Calculated properties

Crystal	Symmetry	Functional	Result	expt.
LiNbO3-type TiMgO$_{3}$	R3c, #161	r2SCAN shifted to the HSE06 gap	n$_{⊥c}$ (λ = 589 nm) 2.19; index of refraction along c at a wavelength of 589 nm 2.05	TiMgO3 (geikielite, R-3): refractive index 2.31 (single crystal, in the basal plane, natural mineral), refractive index 1.96 (at 589 nm, along c)
W$_{3}$O$_{8}$	P2/c, #13	r2SCAN+U	average volume per atom 12.2 Å³ per atom	-
BiNa$_{2}$KBr$_{6}$	R3, #146	r2SCAN+rVV10	first-neighbor distance r(Bi–Br) 2.85 Å; first-neighbor distance r(Na–Br) 2.90 Å; first-neighbor distance r(K–Br) 3.17 Å	-
Ba$_{6}$Sb$_{3}$As	P2$_{1}$/c, #14	r2SCAN+rVV10 shifted to the HSE06 gap	refractive index in the long-wavelength limit 2.81; ε$_{inf}$ 7.89; index of refraction at 589 nm 3.85; optical anisotropy Δn in the long-wavelength limit 0.090; Δn at 589 nm 0.248; direct absorption onset at α = 1 μm⁻¹ 1.51 eV	-
InTiSc$_{2}$	Cmcm, #63	DFT-r2SCAN	electronic density of states at the Fermi level N(E$_{F}$) 0.55 per eV per atom	-
AgNi$_{2}$Sc$_{3}$	P4/mmm, #123	DFT-r2SCAN	average volume per atom 17.0 Å³ per atom	-
AlAg$_{15}$Mg$_{4}$	P4/mmm, #123	DFT-r2SCAN	electronic density of states at the Fermi level N(E$_{F}$) 0.29 per eV per atom	-
TmSmRb$_{2}$O$_{4}$	P2/m, #10	DFT-r2SCAN	electron density-of-states effective mass 0.62 m0; effective DOS N$_{c}$ (T = 300 K) 1.2e+19 cm⁻³; energy separation to the next conduction band 0.22 eV; hole eff. mass 2.4 m0; hole density-of-states effective mass 5.9 m0; effective DOS N$_{v}$ (T = 300 K) 3.6e+20 cm⁻³	-
Al$_{6}$Au$_{12}$Ba	R-3m, #166	DFT-r2SCAN	450 nm reflectance 70 %; 550 nm reflectance 76 %; 633 nm reflectance 78 %; 650 nm reflectance 78 %	-
LuRh3B2	P6/mmm	DFT-r2SCAN	V$_{zz}$ at the Lu nucleus 14.0 ×10²¹ V/m²; (V$_{xx}$ − V$_{yy}$)/V$_{zz}$ at the Lu site 0.00; magnitude of e²qQ/h at the Lu site 1179 MHz; highest NQR transition frequency for Lu 253 MHz; V$_{zz}$ at the Rh nucleus 7.16 ×10²¹ V/m²; (V$_{xx}$ − V$_{yy}$)/V$_{zz}$ at the Rh site 0.79	-
C$_{4}$H$_{10}$CuN$_{12}$	P2$_{1}$/c, #14	r2SCAN+rVV10	avg. Bader charge (Cu) 1.12 e; avg. Bader charge (C) 0.93 e; avg. Bader charge (N) -0.59 e; avg. Bader charge (H) 0.22 e	-
Sr2Ir3AuGa4	P-4m2	DFT-r2SCAN	ΔE$_{f}$ -0.60 eV per atom	-